Computed values

## SiO2 on Si0.75Ge0.25(001) strained to Si, Si dangling bond (backed by two Si and one Ge, a model of the Pb1 centre) near the interface, 1.0 Å into the Si0.75Ge0.25 from interface 1
r²SCAN results
remark: one site in one model; shallow levels aren't counted
charge state with minimum formation energy at the Si0.75Ge0.25 VBM: 0.00 e
q(EF = E_CBM), Si0.75Ge0.25: -1 e